Computed values

alpha-Ti2Se, (120) surface plane
functional: r2SCAN+rVV10
surface energy: 1.76 J/m²

TiSnO4 (Cmmm)
functional: G0W0 with the Bethe-Salpeter equation (from r2SCAN)
calculated optical gap by G0W0 and the Bethe-Salpeter equation: 3.36 eV
energy of the lowest direct exciton by G0W0 and the Bethe-Salpeter equation: 3.36 eV
calculated binding energy of the exciton that the optical gap counts: 0.34 eV

CdAl4Sb4S (R3m, no. 160)
functional: r2SCAN+rVV10
shear modulus: 29 GPa
Young's modulus: 74 GPa

NaBa2IO6 (Fm-3m, no. 225)
functional: r2SCAN+rVV10
formation energy: -2.11 eV per atom

ScPtIn (P-62m)
functional: r2SCAN+rVV10
shear modulus: 42 GPa
Young's modulus: 114 GPa

Na2Zn3 (Immm, no. 71), face: (0 0 1), rich: Na
functional: r2SCAN meta-GGA
surface energy of the lowest termination of (001) at the Na-rich limit: 0.33 J/m²

BaLa2Sc2O7 (I4/mmm, no. 139), (100) surface plane
functional: r2SCAN meta-GGA
surface energy: 1.10 J/m²

YZnSn2 (P4/nmm, no. 129)
functional: r2SCAN+rVV10
density: 7.10 g/cm³
energy above competing phases: 21 meV/atom
cohesive energy: 3.76 eV/atom
states at Fermi level: 0.39 per eV per atom

LaI2F (P63/mmc, no. 194)
functional: r2SCAN+rVV10
magnetic moment: 0.00 μB per atom

YbPd3B (Pm-3m, no. 221), (100) surface plane
functional: r2SCAN+rVV10
surface energy: 1.48 J/m²

Ba2YAg5S6 (C2/m, no. 12), neutral sulfur vacancy (VS)
functional: r2SCAN+rVV10
change of the net moment by a vacancy: 0.00 μB

Cd2ZnSe2S (Cmc21, no. 36)
functional: r2SCAN meta-GGA
electronic permittivity by r2SCAN: 6.06

one-dimensional long-period superstructure PdCu3 (P4/mmm), (117) surface
functional: the study of adsorption in HSE06 (starting from r2SCAN's structures)
adsorption energy of H by HSE06: -0.49 eV
adsorption energy of CO by HSE06: -1.278 eV
adsorption energy of H less that of CO by HSE06: 0.79 eV

CeIr2 (Fd-3m, no. 227)
functional: DFT (PBEsol)
density: 16.34 g/cm³
energy above competing phases: -127 meV/atom
states at Fermi level: 1.68 per eV per atom

CuNiCr2O8 (C2/m, no. 12)
functional: r2SCAN+U+rVV10
volume: 11.4 Å³ per atom

NdMnIrSi2 (P4/nmm, no. 129)
functional: r2SCAN meta-GGA
volume: 18.0 Å³ per atom

Zr5Pb3Te (P63/mcm, no. 193), (11-22) surface plane
functional: r2SCAN meta-GGA
adsorption energy of whole H2 in r2SCAN: -0.40 eV

Cu2HgGeTe2S2 (Fmm2, no. 42)
functional: derived from HSE06, and from the study of doping limits (r2SCAN, against HSE06's band edges)
span between the two doping limits: 0.49 eV

corundum-type Mg4Ta2O9 (P-3c1), (10-12) surface
functional: r2SCAN meta-GGA
surface energy: 1.27 J/m²

BaSr7Ta16O48 (Cm)
functional: r2SCANh
magnetic moment: 0.00 μB per atom

KPt2Se3 (P-3m1)
functional: r2SCAN+rVV10
volume: 25.2 Å³ per atom

MgGe(BO3)2 (R-3, no. 148)
functional: r2SCAN meta-GGA
volume: 8.7 Å³ per atom

GaSi3C3N (Pm, no. 6), (010) surface plane
functional: r2SCAN meta-GGA
ionization energy: 5.02 eV

Sc2ZrN3 (P-3m1)
functional: r2SCAN meta-GGA
formation energy: -2.13 eV per atom